When Na3In (space group I4/mmm) (at 4 GPa) is calculated with r2SCAN meta-GGA, the DOS within ~0.2 eV of EF is 0.451 states/eV per atom and the mean Fermi velocity ⟨vF⟩ is 6.456 10⁵ m/s.

When delta-TiH2 (space group Fm-3m) is calculated with PW91 (remark: doubtful: the average over energy may be far from the value at the Fermi level itself, and can even change the other way), the DOS within ~0.2 eV of EF is 0.583 states/eV per atom.

We ran DFT-LDA on ordered TiS1.5Se0.5 (space group P3m1) (remark: doubtful) and found that its DOS within ~0.2 eV of EF is 0.344 states/eV per atom.

We ran LDA (VWN) on L12 Pd3Fe and found that its DOS within ~0.2 eV of EF is 1.000 states/eV per atom, its mean Fermi velocity ⟨vF⟩ is 2.769 10⁵ m/s, its spin polarisation near the Fermi level is -47.70 % and its largest atomic spin magnetic moment is 3.251 μB. In experiments on Pd3Fe (Pm-3m), the ordered moment is 2.73 μB (Cu3Au type, for Fe, 300 K, neutron diffraction and magnetization).

When Ni3Pd (space group Fm-3m) (at 8 GPa) is calculated with r2SCAN meta-GGA, the DOS within ~0.2 eV of EF is 0.990 states/eV per atom, the mean Fermi velocity ⟨vF⟩ is 3.555 10⁵ m/s, the spin polarisation near the Fermi level is -73.43 % and the largest atomic spin magnetic moment is 0.769 μB.

We ran PW91 on hcp In (space group P63/mmc) (started as hcp) and found that its DOS within ~0.2 eV of EF is 0.469 states/eV per atom.

When Hf3Se4Te2 (space group P-3m1) (on the lattice of Pt3Se4Te2) is calculated with DFT (PBE) (remark: doubtful), the DOS within ~0.2 eV of EF is 0.186 states/eV per atom.

When AlB4As5 (space group Fmm2) is calculated with GFN1-xTB (tight binding), the DOS within ~0.2 eV of EF is 0.327 states/eV per atom.